First-principles data

intermetallic Nb₃Mo₂Ru [Cmmm] (biaxially strained by +1.5% in the (001) plane, cell otherwise fixed) was studied in PET-OMAD-S (machine-learned potential), where its strain energy per atom equals 11.05 meV/atom and its mean in-plane stress σ_∥ (positive = tensile) equals 7.148 GPa.